First-principles data

PBEsol+U run on alpha-B₃EuO₆ finished: frequency of the strongest IR mode = 1401 cm-1, intensity of the strongest IR band = 2457 km/mol, total infrared intensity = 10075 km/mol, largest ωLO among the polar modes = 1547 cm-1
r²SCAN+rVV10 and r²SCAN run on BaCa₄Se₅ [C2/m, #12] finished: frequency of the strongest IR mode = 172 cm-1, intensity of the strongest IR band = 625 km/mol, total infrared intensity = 2797 km/mol, largest ωLO among the polar modes = 254 cm-1
r²SCAN+rVV10 and PBEsol+U run on silver chromium thiophosphate [P2/c, #13] finished: frequency of the strongest IR mode = 641 cm-1, intensity of the strongest IR band = 819 km/mol, total infrared intensity = 2644 km/mol, largest ωLO among the polar modes = 658 cm-1
r²SCAN+rVV10 and r²SCAN run on C₁₄H₈N₂O₆U [P-1, #2] finished: frequency of the strongest IR mode = 1393 cm-1, intensity of the strongest IR band = 5780 km/mol, total infrared intensity = 14291 km/mol, largest ωLO among the polar modes = 3207 cm-1
r²SCAN+rVV10 and r²SCAN run on AgGaP₂Se₆ [P-31c, #163] finished: frequency of the strongest IR mode = 423 cm-1, intensity of the strongest IR band = 906 km/mol, total infrared intensity = 2069 km/mol, largest ωLO among the polar modes = 441 cm-1
r²SCAN+U and HSE06 run on BaCr₂O₄ [Pmmn, #59] finished: frequency of the strongest IR mode = 459 cm-1, intensity of the strongest IR band = 1501 km/mol, total infrared intensity = 4792 km/mol, largest ωLO among the polar modes = 678 cm-1
r2SCAN run on Ga₂O₆SnSr [R-3, #148] finished: frequency of the strongest IR mode = 431 cm-1, intensity of the strongest IR band = 2767 km/mol, total infrared intensity = 5855 km/mol, largest ωLO among the polar modes = 649 cm-1
r2SCAN run on AgBiCl₂S [Cmcm, #63] finished: frequency of the strongest IR mode = 82 cm-1, intensity of the strongest IR band = 403 km/mol, total infrared intensity = 1436 km/mol, largest ωLO among the polar modes = 310 cm-1
r2SCAN run on BaAl4Sb2O12 [I4/m] finished: frequency of the strongest IR mode = 512 cm-1, intensity of the strongest IR band = 4060 km/mol, total infrared intensity = 13989 km/mol, largest ωLO among the polar modes = 844 cm-1
r²SCAN+rVV10 and r²SCAN run on Ag2In2Te3S [C2] finished: frequency of the strongest IR mode = 291 cm-1, intensity of the strongest IR band = 479 km/mol, total infrared intensity = 1412 km/mol, largest ωLO among the polar modes = 310 cm-1
r²SCAN+rVV10 and r²SCAN run on Ca3Te2Se [Immm] finished: frequency of the strongest IR mode = 168 cm-1, intensity of the strongest IR band = 474 km/mol, total infrared intensity = 1680 km/mol, largest ωLO among the polar modes = 242 cm-1
r2SCAN run on Mg3Al14O24 [Cm] finished: frequency of the strongest IR mode = 443 cm-1, intensity of the strongest IR band = 2427 km/mol, total infrared intensity = 30215 km/mol, largest ωLO among the polar modes = 920 cm-1
r2SCAN run on MgN₄Ta₂ [Cmcm, #63] finished: frequency of the strongest IR mode = 212 cm-1, intensity of the strongest IR band = 4607 km/mol, total infrared intensity = 19425 km/mol, largest ωLO among the polar modes = 874 cm-1
r2SCAN run on Co₄CuInSe₈ [F-43m, #216] finished: frequency of the strongest IR mode = 247 cm-1, intensity of the strongest IR band = 137 km/mol, total infrared intensity = 401 km/mol, largest ωLO among the polar modes = 294 cm-1
r²SCAN+U+rVV10 and HSE06 run on FeNF2 [C2/m] finished: frequency of the strongest IR mode = 295 cm-1, intensity of the strongest IR band = 244 km/mol, total infrared intensity = 606 km/mol, largest ωLO among the polar modes = 497 cm-1
r²SCAN+rVV10 and r²SCAN run on AgCdInS₃ [Cm, #8] finished: frequency of the strongest IR mode = 225 cm-1, intensity of the strongest IR band = 259 km/mol, total infrared intensity = 1596 km/mol, largest ωLO among the polar modes = 356 cm-1
r2SCAN run on yttrium sulfate [R-3c, #167] finished: frequency of the strongest IR mode = 1117 cm-1, intensity of the strongest IR band = 8131 km/mol, total infrared intensity = 15009 km/mol, largest ωLO among the polar modes = 1273 cm-1
r²SCAN+rVV10 and r²SCAN run on cubic cesium strontium chloride finished: frequency of the strongest IR mode = 258 cm-1, intensity of the strongest IR band = 411 km/mol, total infrared intensity = 642 km/mol, largest ωLO among the polar modes = 290 cm-1
r²SCAN+rVV10 and r²SCAN run on bismuth tellurochloride [P6₃mc, #186] finished: frequency of the strongest IR mode = 91 cm-1, intensity of the strongest IR band = 721 km/mol, total infrared intensity = 861 km/mol, largest ωLO among the polar modes = 191 cm-1
r2SCAN run on GeHf₃O₈ [P-43m, #215] finished: frequency of the strongest IR mode = 540 cm-1, intensity of the strongest IR band = 4106 km/mol, total infrared intensity = 11063 km/mol, largest ωLO among the polar modes = 771 cm-1
r²SCAN+U+rVV10 and HSE06 run on Br₆K₄Mn [R-3c, #167] finished: frequency of the strongest IR mode = 144 cm-1, intensity of the strongest IR band = 267 km/mol, total infrared intensity = 997 km/mol, largest ωLO among the polar modes = 193 cm-1
r²SCAN+U and HSE06 run on AlCrF5 [Immm] finished: frequency of the strongest IR mode = 636 cm-1, intensity of the strongest IR band = 710 km/mol, total infrared intensity = 2347 km/mol, largest ωLO among the polar modes = 798 cm-1
r2SCAN run on double perovskite barium lutetium tantalate finished: frequency of the strongest IR mode = 538 cm-1, intensity of the strongest IR band = 4050 km/mol, total infrared intensity = 11444 km/mol, largest ωLO among the polar modes = 693 cm-1
r2SCAN run on Mg₄O₉V₂ [P-3c1, #165] finished: frequency of the strongest IR mode = 613 cm-1, intensity of the strongest IR band = 3717 km/mol, total infrared intensity = 15485 km/mol, largest ωLO among the polar modes = 823 cm-1